compound & space group & case & theory & remark & result \\
\hline
novgorodovaite (CaCH$_{2}$O$_{3}$Cl) & - & neutral vacant Cl site (VCl), 32-atom host supercell & DFT (PBEsol) & - & net spin moment of the cell 1 μB; largest spin moment on one atom 0.096 μB \\
ordered Ge$_{1.5}$Si$_{1.5}$N$_{4}$ & R$\bar{3}$m & neutral vacant Ge site (VGe) (4-fold site), 28-atom host supercell & DFT (PBE) & doubtful & net spin moment of the cell 0.000 μB \\
orthorhombic MgSiN$_{2}$ & Pna2$_{1}$ & neutral vacant N site (VN) (site 1 of 2), 32-atom host supercell & PBE+D3 & - & net spin moment of the cell 1 μB; largest spin moment on one atom 0.258 μB \\
Ga$_{3}$Al$_{3}$AsP$_{5}$ & P1 & Al-site Pb (PbAl) (site 1 of 3), substitution level 1/9 & revTPSS & - & net spin moment of the cell 1 μB; largest spin moment on one atom 0.087 μB \\